Simulation summary

* Co11PbSi4 in Pm-3m: r²SCAN (remark: doubtful: the cell and its end members may not have kept one structure) mixing enthalpy with respect to Pm-3m Co<sub>11</sub>Si<sub>5</sub> and Pm-3m Co<sub>11</sub>Pb<sub>5</sub> 111.4 meV per atom